Simulation summary

r2SCAN meta-GGA predicts that Si at the Σ19 (116)[1-10] symmetric tilt grain boundary in bcc W (one solute atom per 0.62 nm²) (remark: this method missed its lab check) has a segregation energy from a substitutional site in bulk W (negative if bound) (most stable site) of -2.26 eV.